First-principles data

crystal; functional; height of the iridium atom over the uppermost atoms of the pristine surface [Å]; Δr(Ir) relative to the lattice site [Å]; shortest Ir–Rh distance [Å]; QTAIM charge of Ir [e]; maximum displacement of the host atoms [Å]
Ir substituting for one Rh atom at a depth of 4.0 Å in Rh(110); rev-vdW-DF2; -3.95; 0.00; 2.66; -0.10; 0.01